Simulation summary

| Compound | Symmetry | Case | Theory | Remark | Ionization potential [eV] | measured |
|---|---|---|---|---|---|---|
| CdCl2 | - | sheet | HSEsol | - | 8.94 | - |
| Bi2SSeTe | R3m | sheet, 1 layer | PBE+D3 | doubtful | 5.87 | - |
| SnGeO4 | I41md | (110) surface, 4.6 Å film | HSE06@PBE | - | 9.52 | - |
| tetragonal LaNbO4 | - | (001) surface plane, 8.6 Å thin film | PBEsol | - | 6.89 | - |
| ZrO2 | P42/nmc | (100) surface, 8.9 Å film | TPSS | - | 5.05 | - |
| Ga2AsSb | P3m1 | (11-20) surface plane, 6.2 Å thin film | r2SCAN | - | 5.24 | - |
| Cd3Hg2SeTe4 | I-4m2 | (100) surface plane, 9.3 Å thin film | WC | - | 5.17 | - |
| CdZn2Te3 | P3m1 | (11-20) surface plane, 8.9 Å thin film | PBEsol | - | 5.31 | - |
| Mg2ClBr3 | P2/m | atomically thin sheet, number of layers: 2 | PBE+D3(BJ) | - | 7.30 | - |
| CuPt-ordered Ga2PAs | R3m | (11-20) surface plane, 7.8 Å thin film | PBE | - | 5.18 | - |
| HfSnS4 | Pc | (010) surface plane, 6.3 Å thin film | AM05 | - | 6.04 | - |
| PbSnSe2 | P4/nmm | (100) surface plane, 8.7 Å thin film | PBE | - | 4.46 | - |
| ε-InSe | P-6m2 | atomically thin sheet, 1-layer-thick film | LDA | - | 6.23 | - |
| MgZnO2 | P4/mmm | (110) surface, 8.5 Å film | LDA | - | 4.63 | - |
| LiScS2 | R-3m | (11-20) surface plane, 7.4 Å thin film | PBE | - | 5.50 | - |
| 2H-WTe2 | - | atomically thin sheet, number of layers: 4 | PBE+rVV10L | - | 4.65 | - |
| InAlO3 | R3m | (11-20) surface, 6.6 Å film | PBE | - | 6.47 | - |
| Bi2Te3 | R-3m | atomically thin sheet, 1-layer-thick film | PBE0@PBE | - | 5.97 | Bi2Te3 (R-3m): ionisation energy 5.3 eV (photoemission threshold) |
| PbSnSSe | R3m | (11-20) surface plane, 4.3 Å thin film | LDA | - | 4.90 | - |
| ZnAl2P2I2 | - | atomically thin sheet | optB88-vdW | doubtful | 5.17 | - |
| ZrTiO4 | Pmma | (100) surface plane, 7.8 Å thin film | PBE | - | 6.77 | - |
| SnSe2 | Fd-3m | (001) surface, 5.5 Å film | PBEsol+D3(BJ) | - | 5.26 | - |
| cubic CdSe | F-43m | (110) surface plane, 11.0 Å thin film | PBEsol | - | 5.63 | CdSe (wurtzite, P63mc): ionisation energy 6.62 eV ((110) face, photothreshold) |
| SiGe | P63mc | (10-10) surface, 10.2 Å film, hydrogen-capped | r2SCAN | - | 4.54 | - |
| Ga3P2As | Imm2 | (010) surface plane, 5.9 Å thin film | HSE06@PBE | - | 5.54 | - |
| K2Pb3C3O9F2 | P63/mmc | sheet, 1 layer | PBE+D3(BJ) | - | 5.10 | - |
| AlBP2 | - | atomically thin sheet | PBEsol | - | 5.31 | - |
| Si2N2O | Cmc21 | (010) surface plane, 8.3 Å thin film | PBE0@PBE | - | 7.87 | - |
| InAl2Sb3 | Imm2 | (100) surface plane, 6.7 Å thin film | r2SCAN | - | 5.04 | - |
| chalcopyrite AgGaS2 | I-42d | (110) surface plane, 4.1 Å thin film | SCAN | - | 6.55 | - |
| NaAlO2 | Pna21 | (010) surface plane, 10.6 Å thin film | PBEsol | - | 5.69 | - |
| Sn3SiS8 | C2/m | atomically thin sheet, number of layers: 2 | LDA | - | 6.72 | - |